the reaction MoN* → Mo* + N* on Mo(110) by RPBE//rev-vdW-DF2 (remark: this method puts whole depositions too far uphill) => reaction energy at infinite separation of the adsorbed species -0.03 eV
reaction dmbd* + O* → CH3C(CH)C(CH2)CH3* + OH* on Ru(10-15), dmbd: 2,3-dimethylbutadiene by RPBE//rev-vdW-DF2 (remark: not checked against measurements) => reaction energy at infinite separation of the adsorbed species 0.86 eV